DFT results

Task: estimate the HSE06 on r2SCAN geometries result for As substituting for Ga at the Ga core of a 30° Shockley partial in GaAs (gallium(III) arsenide) [F-43m] (Burgers vector 1/6⟨112⟩, line along ⟨110⟩, glide plane (111), core structure: glide set, with its core atoms paired along the line, one defect per 16.0 Å of line) (remark: not checked against measurements; includes the potential of a charged line, which depends on the cell).
Answer: (+2/+1) transition level above the bulk valence band maximum for the defect at the dislocation core 0.90 eV and (+1/0) transition level above the bulk valence band maximum for the defect at the dislocation core 1.05 eV